Computed values

At the DFT-PBEsol level, Al$_5$As$_4$In$_2$P$_3$ in R3m ((0001) in-plane biaxial strain of +0.5%) shows an energy difference ΔE with respect to the unstrained lattice of 0.552 meV atom⁻¹ and an average in-plane stress (tensile positive) of 0.758 GPa. At the PET-MAD-S 1.6 (machine-learned potential) level, NbCoMo4 in Cmm2 (+0.8% biaxial strain in the (001) plane) shows an energy difference ΔE with respect to the unstrained lattice of 1.887 meV atom⁻¹ and an average in-plane stress (tensile positive) of 2.469 GPa.